1. stibnite Sb2S3 (Pnma, orthorhombic), Nb on the Sb site (Nb(Sb)), 4c site, 5-fold coordinated by sulfur, average site–S distance 2.70 Å: DD-RSH-CAM distance from the Nb atom to its nearest neighbour, S (charge -2) 2.39 Å, displacement of the Nb atom from the lattice site (charge -2) 0.20 Å, distance from the Nb atom to its nearest neighbour, S (charge -4) 2.42 Å, displacement of the Nb atom from the lattice site (charge -4) 0.30 Å
2. GaP (F-43m, cubic), PKA on the Ga sublattice, primary knock-on atom with 4 bonds to P, given 17.2 eV of kinetic energy along [-1 -0.72 0.65], 11° from head-on with a bonded neighbor, aimed 0.5 Å wide of the P atom 2.3 Å ahead, one 144-atom simulation at 0 K: HSE06 on r2SCAN geometries (remark: not checked against measurements) energy stored in the relaxed damage 3.08 eV
3. reaction Co(tmeda)Cl2* → Co(tmeda)Cl* + Cl* on Si-terminated CoSi2(111) precovered with 6.1 I per nm², 1.49 nm² cell, tmeda: tetramethylethylenediamine: harmonic transition-state theory on optB88-vdW//rev-vdW-DF2 (remark: the same calculation in rev-vdW-DF2 missed its lab check on clean surfaces' barriers; the layer rearranges into a higher form than its reference, and a lower one may exist; the search may have missed a lower arrangement of the layer; any barrier to entering the layer is left out; no saddle, and the path may rise further; may be too fast, as any rise to the separated fragments isn't counted) log10 of the reaction probability per collision from the gas (300 °C, if the layer doesn't block it) -10.1
4. O interstitial near the amorphous HfO2/amorphous In2O3 interface, 1.1 Å into the amorphous In2O3 from interface 2, bonded to 2 In + 1 O at charge +2, bonded to 1 Hf + 3 In at charge -2: TASK (remark: one site in one model; the glass itself may hold the carrier; includes a wider rearrangement of the stack; the defect moves or rebonds away from this site; not converged with the cell's size; its depth differs with its charge; the same calculation in HSE06 missed its lab check) transition level above valence band of amorphous In2O3 (+2/0) 0.95 eV